First-principles data

PBEsol predicts that Zn2SeS (R3m) has a volume per atom of 20.8 A^3/atom. r²SCAN+SOC gives a (110)-oriented surface of Al₂PdLa₂ (C2/m, monoclinic) (slab thickness = 8.4 Å) a work function Φ of 3.26 eV. r²SCAN+D3(BJ) predicts that Ta₂Hf₃Se₁₀ (C2/m, monoclinic) has a volume per atom of 23.8 A^3/atom. r²SCAN+SOC gives Ti_Hf (site 2 of 3) in TaHf₃N₄ (Pmm2, orthorhombic) (substitution level 1/12) an average DOS within approximately ±0.4 eV of the Fermi level of 0.321 states/eV per atom. r²SCAN+SOC predicts that v_Zn (q = 0) in ZnPd₄Sc₅ (P4/mmm, tetragonal) (calculated in a cell of 40 atoms) has an average DOS within approximately ±0.4 eV of the Fermi level of 0.680 states/eV per atom. PBEsol predicts that CuGdO₃ (Pnma, orthorhombic) has a volume per atom of 11.4 A^3/atom. HSE06 gives Te_As (site 1 of 2) in B₅N₃As₂ (Cm, monoclinic) (substitution level 1/6) a calculated max. energy gap near EF of 0.353 eV and a calculated electronic gap between occupied and empty levels of 0.000 eV. HSE06 predicts that a film, in (010) orientation, of PtZr₂Ge (~8 Å thick, indexed on the ordered crystal's axes) has an average DOS within approximately ±0.2 eV of the Fermi level of 0.502 states/eV per atom. HSE06 gives v_Ag (q = 0) (next to 7 Ag and 3 Se) in Ag₃CsSe₂ (C2/m, monoclinic) (36-atom cell, μi = μi(pure element)) (remark: doubtful: it includes the strain energy of another functional's geometry) a formation energy E_f of 1.06 eV. PBEsol gives Cu substituting for Fe (14-fold site) in TiTa2Fe3 (P4/mmm) (1 in 12) an average DOS within approximately ±0.4 eV of the Fermi level of 0.824 states/eV per atom, a spin polarisation of the electronic states near the Fermi level of 44.14 %, a total spin moment ms of the cell of 5.818 Bohr magnetons and a largest local spin magnetic moment μ_spin of 1.068 Bohr magnetons. PBEsol predicts that Cuᵢ (q = 0) in Zn₄CdMg₃S₈ (Cm, monoclinic) (32-atom cell, μi = μi(pure element)) has a formation energy E_f of 2.44 eV. rVV10 predicts that an isolated sheet of AlOCl (aluminum oxide chloride) (Pca2₁, orthorhombic) (2 ML) has an electron band mass of 0.46 m0. HSE06 gives Ga substituting for Si in MgRuRhSi (F-43m) (1 in 8) an average DOS within approximately ±0.4 eV of the Fermi level of 0.249 states/eV per atom. r²SCAN+SOC gives a neutral N interstitial in Mg2TiSn (P4/mmm) (32-atom cell) an average DOS within approximately ±0.4 eV of the Fermi level of 0.634 states/eV per atom. SOGGA predicts that N substituting for C (site 1 of 3) in Ge7Si4C3 (Cm) (1 in 9) has an average DOS within approximately ±0.4 eV of the Fermi level of 0.120 states/eV per atom. LDA predicts that Bi_Se in W₃NbS₆Se₂ (Imm2, orthorhombic) (substitution level 1/4) has an average DOS within approximately ±0.4 eV of the Fermi level of 0.376 states/eV per atom. PBEsol gives a film, in (101) orientation, of CuIrRu (thickness of about 10 Å, with substitution of the outermost Cu by Ag) an average DOS within approximately ±0.2 eV of the Fermi level of 0.972 states/eV per atom. HSE06 gives Ge substituting for As (site 4 of 6) in Ga8PAs6Sb (Cm) (8.33% Ge) a calculated max. energy gap near EF of 0.815 eV and a calculated electronic gap between occupied and empty levels of 0.000 eV. LDA gives a neutral P vacancy (site 5 of 5) in In6P5As (Pm) (24-atom cell, from the pure elements) (remark: doubtful: it includes the strain energy of another functional's geometry) a formation energy E_f of 2.57 eV. LDA (VWN) predicts that an isolated sheet of Bi₂PoSe₂ (R3m, rhombohedral) (1-layer slab) has a calculated smallest valence-to-conduction band gap at the same k-point of 0.716 eV. PBEsol predicts that RbBr₂Cl (P1̄, triclinic) has a calculated max. energy gap near EF of 2.177 eV and a calculated electronic gap between occupied and empty levels of 2.177 eV. r2SCAN predicts that a (110) film of ZrTiCoPd (about 8 Å thick (on the ordered crystal's own axes), with Ir for the outermost Co) has a work function Φ of 3.95 eV. LDA predicts that Au_Pb (site 3 of 5) in CdPb₅Se₃Te₃ (Pmm2, orthorhombic) (substitution level 1/10) (remark: doubtful: it includes the strain energy of another functional's geometry) has a ΔE_sub of 1.32 eV. HSE06 predicts that Au_Mg (q = 0) (next to 2 Au and 10 Mg) in AuMg₇ (Fm3̄m, cubic) (64-atom supercell, Au-rich conditions) (remark: doubtful: it includes the strain energy of another functional's geometry) has a formation energy E_f of -1.27 eV. vdW-DF3-opt1 gives a (112̄0)-oriented surface of MgB (R3̄m, rhombohedral) (slab thickness = 7.8 Å) an average DOS within approximately ±0.2 eV of the Fermi level of 0.290 states/eV per atom. SevenNet-0 (machine-learned potential) gives LuYSb₂O₈ (C2, monoclinic) a formation energy per atom of -2.42 eV per atom. N12 gives Sn₄AuPt (P4/mmm, tetragonal) an average DOS within approximately ±0.2 eV of the Fermi level of 0.430 states/eV per atom. PET-OMat-S (machine-learned potential) gives a (100)-oriented surface of Sn₄GeTe₅ (I4, tetragonal) (slab thickness = 9.8 Å) an E_surf of 0.19 J m-2. HSE06 gives a neutral Nb vacancy (next to 4 Nb and 12 V) in ZrNb3V8 (P3m1) (36-atom cell, from the pure elements) (remark: doubtful: it includes the strain energy of another functional's geometry) a formation energy E_f of 5.79 eV. r2SCAN gives Ga_Zn (q = 0) in GaZn₂LiSe₄ (I4̄2m, tetragonal) (calculated in a cell of 40 atoms) a mean outward NN displacement Δr around the defect of 0.083 Å and a largest host-atom relaxation distance of 0.083 Å. r2SCAN gives Pt_Ni in Ni₂CaO₅ (Pmmn, orthorhombic) (substitution level 1/8) a length of lattice vector a of 3.663 Å, a b of 10.58 Å, a lattice parameter c of 5.419 Å, a ⟨d⟩ from the doped site to its 5 NNs of 2.023 Å and a relative change in mean atomic volume of 2.675 %. LDA gives Cl_Te (site 2 of 2) in ScTe (scandium monotelluride) (P6₃/mmc, hexagonal) (substitution level 1/16) a ΔE_sub of 0.36 eV.